DFT results

- CdHgSTe (R3m, no. 160): PET-OMat-S (machine-learned potential) volume 31.6 Å³/atom